formula; space group; system; method; remark; electron affinity (EA) [eV]
Pt2ZrS2Se4; Cm; isolated sheet, 2 layers; HSE06+D3; doubtful; 4.7
RuPS; P2_1/c; (1 0 0) facet, 5.3 Å film; HISS+SOC; -; 4.8
Pb2MgSSe2; P3m1; (11-20) facet, 10.2 Å film; vdW-DF2; -; 3.5
Co2CdF6; P-31m; (10-10) facet, 9.0 Å film; r²SCAN+rVV10; -; 4.2
SnHf3S8; P2/m; isolated sheet, 1 layer; r²SCAN+rVV10; -; 5.6
NaH3ZnO3; P4_2bc; (1 0 0) facet, 10.7 Å film; HSEsol; -; 2.3
Ti2Pt3Se10; C2/m; sheet, 1 layer; HSE06+D3(BJ); -; 4.7
PdZrSrTe3; P2_1/m; (0 1 0) facet, 8.2 Å film; LDA; -; 4.0
RhAsTe; P2_13; (0 0 1) facet, 15.4 Å film; vdW-DF-cx; -; 4.7
Bi2CaO6; P-31m; (11-20) facet, 11.1 Å film; PBEsol; -; 6.4
K2RbCs3Sb2; P3m1; (11-20) facet, 6.1 Å film; HSE06; -; 1.5
SrCaSn; F-43m; (110) surface, 10.9 Å film; HSEsol; -; 2.7